With ωB97X-D3(BJ), we obtain for the gas-phase reaction Hf(MeCp)2(CH3)2 + Si(OH)2(OSiH3)2 → Hf(OSi(OH)(OSiH3)2)(MeCp)2(CH3) + CH4 (second reactant: a molecular model of a geminal silanol; surface modeled: silica) a H-O distance (reacting bond in the second reactant) of 0.96 Å and a H-O Mayer bond order (reacting bond in the second reactant) of 0.93.
Calculations on the reactant complex of the gas-phase protolysis Al(CH3CH(CH3)O)(CH3)2 + CH3OH → Al(CH3O)(CH3)2 + CH3CH(CH3)OH (multiplicity: singlet) with ωB97X-D3(BJ) yield a H-O distance (bond that the reaction forms) of 2.04 Å and a H-O Mayer bond order (bond that the reaction forms) of 0.04.
With ωB97X-D3(BJ), we obtain for the gas-phase reaction Mo(MeCp)(CO)(NO) + C6H5OH → MoH(OC6H5)(MeCp)(CO)(NO) (second reactant: a molecular model of a phenolic hydroxyl; surface modeled: an oxidised carbon mask, or a resist) (remark: the path may end in a higher isomer of the product) a H-O distance (broken bond, in the product) of 3.49 Å, a H-O Mayer bond order (broken bond, in the product) of 0.00, a Mo-H distance (new bond in the product) of 1.69 Å, a Mo-H Mayer bond order (new bond in the product) of 0.77, a Mo-O distance (new bond in the product) of 2.03 Å and a Mo-O Mayer bond order (new bond in the product) of 0.69.
With ωB97X-D3(BJ), we obtain for the complex between the products Ta(CH3O)4I and CH3OH of the gas-phase Ta(CH3O)5 + HI protolysis (multiplicity: singlet) a H-O distance (bond that the reaction forms) of 0.97 Å and a H-O Mayer bond order (bond that the reaction forms) of 0.91.
With ωB97X-D3(BJ), we obtain for the reactant complex of the gas-phase protolysis Pt(acac)2 + (CH3)3CNH2 → Pt((CH3)3CNH)(acac) + Hacac (singlet; Hacac: acetylacetone (enol), acac: acetylacetonate) a H-O distance (bond that the reaction forms) of 1.96 Å and a H-O Mayer bond order (bond that the reaction forms) of 0.09.